Calculated properties

[PET-MAD-S 1.6 (machine-learned potential)] orthorhombic Y3Au3Ag3Al2Ga (space group Imm2, #44): average volume per atom = 19.7 Å³/atom